Simulation summary

GGA-PBE gives cubic ordered Cs0.75K0.25Cl in Pm-3m, #221 a transverse speed of sound in a polycrystal of 1.516 km/s and an elastic Debye temperature of 144.9 K.